niobia (Nb2O5) (Pmm2, No. 25) by DFT (PBE) -> E_form -2.54 eV per atom; vs experiment: Nb2O5 (high-temperature form, P2/m): formation enthalpy -2.812 eV/atom (298 K)